CSe2 (P42/mnm), at 3 GPa; DFT-LDA (remark: doubtful); harmonic average of the effective mass of holes over crystal directions: 0.552 m_e
C$_{26}$H$_{8}$F$_{4}$N$_{4}$S$_{2}$ (P2$_{1}$/c), P = 1.5 GPa; rVV10 (remark: doubtful: the gap is so narrow that the bands may be inverted); harmonic average of the effective mass of holes over crystal directions: 2.439 m_e
Cu2CdSiS4 (I-42m); AK13; harmonic average of the effective mass of holes over crystal directions: 0.913 m_e; median optical excitation energy: 6.314 eV
KYbBr3 (Pm-3m), +1.5% biaxial strain in the (111) plane, other dimensions held; r2SCAN+SOC (remark: 4f levels left out); harmonic average of the effective mass of holes over crystal directions: 1.452 m_e
HgCu$_{2}$SiS$_{2}$Se$_{2}$ (Fmm2); r²SCAN; harmonic average of the effective mass of holes over crystal directions: 0.385 m_e; VRH shear modulus G: 26.96 GPa; E$_{Hill}$: 71.80 GPa; Poisson's ratio ν$_{H}$ in the Hill approximation: 0.332; isotropic aggregate V$_{P}$: 4.315 km s⁻¹
zirconium germanate (P4/nbm), biaxially strained by +1% in the (001) plane; r2SCAN+D3(BJ) (remark: doubtful); harmonic average of the effective mass of holes over crystal directions: 2.200 m_e
C$_{6}$H$_{8}$N$_{8}$O$_{8}$ (C2/m), P = 4.5 GPa; rVV10; harmonic average of the effective mass of holes over crystal directions: 1.031 m_e
carbon disulfide (Cmce), P = 3 GPa; r2SCAN+D3(BJ) (remark: doubtful); harmonic average of the effective mass of holes over crystal directions: 0.770 m_e
Mg$_{2}$Cd$_{2}$ZnS$_{5}$ (magnesium cadmium zinc sulfide) (R3m); r²SCAN (remark: doubtful); harmonic average of the effective mass of holes over crystal directions: 0.833 m_e
C$_{20}$H$_{28}$Cl$_{2}$O$_{4}$ (P2$_{1}$/c); PBEsol+D3(BJ) (remark: doubtful); harmonic average of the effective mass of holes over crystal directions: 5.686 m_e
cubic NaAg₂AlCl₆ (Fm-3m); r²SCAN; harmonic average of the effective mass of holes over crystal directions: 1.479 m_e
sodium aurate (Cmcm), uniaxially strained by +3% along [010], zero transverse strain; AM05; harmonic average of the effective mass of holes over crystal directions: 2.145 m_e; strain energy: 4.756 meV per atom; uniaxial stress (tension positive): 3.123 GPa